First-principles data

When MnO$_{6}$Pd$_{3}$ in Cmmm, no. 65 is calculated with MACE-MPA-0 (machine-learned potential), the volume is 11.6 Å³ per atom.
When LaY2Cu in P4mm is calculated with r²SCAN+SOC (remark: doubtful), the mean Fermi velocity is 2.396 10⁵ m/s.
We ran PBEsol on GaLa$_{5}$ in Cmmm, no. 65 (remark: doubtful: it relaxed to a cell whose proportions differ from the given one's by over 8%) and found that its longitudinal speed of sound in a polycrystal is 2.672 km/s, its transverse speed of sound in a polycrystal is 1.543 km/s and its elastic Debye temperature is 164.5 K.
When MgCd3S4 in P3m1 is calculated with HSEsol, the calculated smallest direct gap is 2.468 eV.